ordered Cd0.6Zn0.4O (R-3m, #166), neutral V_Cd (site 1 of 2), 30-atom cell, chemical potentials of the pure elements; vdW-DF-cx (remark: doubtful: it includes the strain energy of another functional's geometry); defect formation energy 4.3 eV
6H-carborundum (P6_3mc, #186), neutral Si_C (site 1 of 3), C-rich case, periodic cell with 48 atoms; revPBE (remark: doubtful: it includes the strain energy of another functional's geometry); defect formation energy 5.7 eV
gray antimony (Sb), neutral V_Sb, 32-atom cell, chemical potentials of the pure elements; MACE-MPA-0 (machine-learned potential) (remark: doubtful: it relaxed to a cell whose proportions differ from the given one's by over 8%); defect formation energy 1.1 eV [experimental value: Sb (rhombohedral, R-3m): vacancy formation energy 1.4 eV]
Mg2Mo3O8 (P63mc), neutral O vacancy (next to 2 Mg and 2 Mo), 26-atom cell, from the pure elements; PBEsol; defect formation energy 5.7 eV
TaNb3AsP3 (Cm, #8), neutral P_Nb (site 1 of 3), 24-atom cell, chemical potentials of the pure elements; PBE; defect formation energy 3.9 eV
beta-germanium(IV) nitride (P6_3/m, #176), neutral V_Ge, Ge-rich case, periodic cell with 28 atoms; SevenNet-0 (machine-learned potential); defect formation energy 8.5 eV
W3S5Te, neutral V_W (next to 5 S and 1 Te) in a sheet, 27-atom cell, chemical potentials of the pure elements; PET-OMat-S (machine-learned potential); defect formation energy 5.0 eV
ordered Sc0.6Al0.4N (R-3m, #166), neutral V_Sc (site 2 of 2), 40-atom cell, chemical potentials of the pure elements; AM05 (remark: doubtful: it includes the strain energy of another functional's geometry); defect formation energy 9.5 eV
In2GaP3 (P3m1, #156), neutral P_i, 24-atom cell, chemical potentials of the pure elements; PET-OMat-S+D3(BJ) (machine-learned potential); defect formation energy 2.5 eV
Ag2InSn (P4/mmm, #123), neutral V_In, 32-atom cell, chemical potentials of the pure elements; PBEsol (remark: doubtful); defect formation energy 0.5 eV
Si2GeN4 (Imma), neutral Si vacancy (6-fold site), 28-atom cell, from the pure elements; r2SCAN+D3(BJ)-ATM; defect formation energy 9.2 eV
t-elemental selenium, neutral O_i, 27-atom cell, chemical potentials of the pure elements; PBE+D3(BJ) (remark: doubtful: it relaxed to a cell whose proportions differ from the given one's by over 8%); defect formation energy 0.2 eV
ZrTaC2 (P4/mmm), neutral Ta vacancy, 32-atom cell, from the pure elements; LDA (remark: doubtful: it includes the strain energy of another functional's geometry); defect formation energy 6.4 eV
In5AlPAs5 (P1, #1), neutral P_As (site 2 of 5), 24-atom cell, chemical potentials of the pure elements; PBEsol (remark: doubtful); defect formation energy 0.0 eV
Pb2Bi2Te5 (P-3m1), neutral Te vacancy (next to 6 Bi), 36-atom cell, from the pure elements; LDA (remark: doubtful: it includes the strain energy of another functional's geometry); defect formation energy 2.1 eV
In3GaSe3S (P3m1, #156), neutral S_Se (site 3 of 3), 32-atom cell, chemical potentials of the pure elements; PBE+D3(BJ); defect formation energy -0.3 eV